First-principles data

| crystal | symmetry | case | method | remark | result | measured |
|---|---|---|---|---|---|---|
| ordered MoS₁.₅Se₀.₅ | - | 2D sheet, +0.5% biaxial strain in its plane | PBE | - | m_h* (harmonic average over directions) 3.056 m0; energy difference ΔE with respect to the unstrained lattice 0.557 meV/atom; average in-plane stress σ_2D (+ tensile, − compressive) 0.761 N/m | - |
| orthorhombic KV₆O₁₅F | Amm2 | - | PBE+U | - | a-axis lattice constant 3.681 Å; b-axis lattice constant 10.07 Å; unit cell dimension c 14.71 Å | - |
| CuMn2BiSe4 | Cm | +2% uniaxial strain along [010], other dimensions held | PBEsol | - | nearest-neighbor distance averaged over all atoms 2.470 Å; distance from copper to the closest atom in its first coordination shell 2.415 Å; maximum first-shell Cu–neighbour separation r_max 2.442 Å | - |
| rhombohedral ordered GaP₀.₂₅As₀.₇₅ | R3m | -3% uniaxial strain along [0001] | PBE | - | a-axis lattice constant 4.044 Å; unit cell dimension c 38.21 Å; mass per unit volume 4.921 g/cc; nearest-neighbor distance averaged over all atoms 2.419 Å; distance from arsenic to the closest atom in its first coordination shell 2.442 Å; maximum first-shell As–neighbour separation r_max 2.465 Å | - |
| Al2Se3 | P61 | at 2 GPa | HSE06@PBE | - | theoretical energy gap 2.92 eV | Al2Se3 (wurtzite, P63mc) at ambient pressure: band gap = 3.1 eV (298 K) |
| hexagonal Mg₁₄AlSb | P-6m2 | - | r2SCAN+rVV10 | - | electronic density of states near the Fermi level (within about 0.4 eV) 0.370 states/eV per atom | - |
| monoclinic PtPd₂NiSi₄ | Pm | - | PBE | doubtful: it includes the strain energy of another functional's geometry | E_form -0.50 eV atom⁻¹ | - |
| monoclinic ordered Sn₀.₂₅Si₀.₇₅O₂ | C2 | - | PBE | - | theoretical energy gap 3.39 eV | - |